Computed values

At the r2SCAN level, NbAlSr<sub>4</sub>O<sub>8</sub> in C2/m shows a formation energy of -3.20 eV per atom.